According to LDA (VWN), K₂RuO₂F (P3̄m1, #164) has a net magnetic moment μ of 0.1 Bohr magnetons per atom.